{"compound": "tetragonal diplatinum silicide", "method": "r2SCAN meta-GGA", "remark": "−1.52 eV on another face", "r2SCAN-calculated adsorption energy E_ads for OH [eV]": -0.45}
{"compound": "Pt3TlAs", "space_group": "P4mm", "system": "(001) surface", "method": "r2SCAN meta-GGA", "r2SCAN-calculated adsorption energy E_ads for OH [eV]": 0.58, "r2SCAN-calculated adsorption energy E_ads for OOH [eV]": 3.86, "adsorption energy of OH relative to that of OOH at the r²SCAN level [eV]": -3.281}